Within vdW-DF-cx, Ag9AuInSn (space group Pm) is found to have a volume of 18 Å³/atom. cubic perovskite BaNbO3 (space group Pm-3m) was studied in PET-OMAD-S (machine-learned potential), where its bulk modulus equals 178 GPa.